Simulation summary

amorphous InGaZnO4 of low density (5.24 g/cm³), Ga atom (bonded to 4 O at 1.79 to 1.89 Å), defect-free, quenched sample 8 / r2SCAN with semicore states (remark: such values missed their lab check; a learned potential made the glass) / ⁷¹Ga QCC (C_Q) 20.0 MHz